compound & symmetry & case & functional & remark & result \\
\hline
Pd8Ga6SnGe & R3 & +1% biaxial strain in the (0001) plane & r²SCAN & doubtful & first-shell Pd bond distance (max.) 3.163 Å \\
monoclinic Pd2PtC2 & C2 & -3% (010) biaxial strain & r²SCAN & - & first-shell Pd bond distance (max.) 2.261 Å; strain perpendicular to the (010) plane 4.529 % \\
orthorhombic Zr2PdSi2 & Immm & under 6 GPa pressure & r²SCAN & - & first-shell Pd bond distance (max.) 2.410 Å; volumetric strain -3.408 % \\
SrPd5Ge2 & Immm & at 12 GPa & r²SCAN & - & first-shell Pd bond distance (max.) 2.878 Å; volumetric strain -8.191 % \\
monoclinic Pd4AuCuSn4 & Pm & uniaxial [010] strain of +3.6% & r²SCAN & - & first-shell Pd bond distance (max.) 3.090 Å; mean ε_trans -1.161 % \\
Sc2PdSi2 & C2/m & +1.2% uniaxial strain along [001] & r²SCAN & - & first-shell Pd bond distance (max.) 2.559 Å; mean ε_trans -0.278 % \\
Ag3Pd3InSb & Imm2 & -2.4% biaxial strain in the (010) plane & r²SCAN & - & first-shell Pd bond distance (max.) 3.394 Å; strain perpendicular to the (010) plane 2.502 % \\
orthorhombic ZrPd6Ga & Amm2 & +1.5% (001) biaxial strain & r²SCAN & - & first-shell Pd bond distance (max.) 2.863 Å; strain perpendicular to the (001) plane -1.292 % \\
orthorhombic Pd5Bi & Cmme & uniaxial [100] strain of +0.75% & r²SCAN & - & first-shell Pd bond distance (max.) 3.035 Å; mean ε_trans -0.293 % \\
orthorhombic RuPdNi2B2 & Fmm2 & - & r²SCAN & - & first-shell Pd bond distance (max.) 2.843 Å \\
orthorhombic VPd2 & Immm & +1% (010) biaxial strain & r²SCAN & - & first-shell Pd bond distance (max.) 2.825 Å; strain perpendicular to the (010) plane -1.395 % \\
orthorhombic MnPd4Cu3Ni & Fmm2 & under 6 GPa pressure & PBEsol & - & first-shell Pd bond distance (max.) 2.759 Å; volumetric strain -2.986 % \\